Simulation summary

With RPBE on rescaled r2SCAN geometries, we obtain for one B atom captured by the N monovacancy in hexagonal TaN (tantalum nitride) [#189] (B coordinated by 5 Ta) (remark: not checked against measurements) an E_b of interstitial B to the vacancy (no ZPE, E_b > 0 for attraction) of 4.30 eV and a B–vacancy binding energy (relative to interstitial B, positive for attraction, with r2SCAN ZPE correction) of 4.30 eV.